{"compound": "AsHoPd", "space_group": "No. 62", "system": "(2 1 0) surface plane, terminated by As over Ho", "method": "r2SCAN", "tensile surface stress averaged over directions [N/m]": 1.1}
{"compound": "AsFO", "space_group": "No. 9", "system": "(0 1 0) surface plane, terminated by AsF over O", "method": "r2SCAN+rVV10", "tensile surface stress averaged over directions [N/m]": 0.0}
{"compound": "Ba₃P₃Sn", "space_group": "No. 14", "system": "(1 0 0) surface plane, terminated by Ba over SnP", "method": "r2SCAN+rVV10", "tensile surface stress averaged over directions [N/m]": 0.3}
{"compound": "LaMnO₆Te", "space_group": "No. 15", "system": "(0 1 1) surface plane, terminated by 2 O over 2 O and MnTe", "method": "r2SCAN+U", "tensile surface stress averaged over directions [N/m]": 1.9}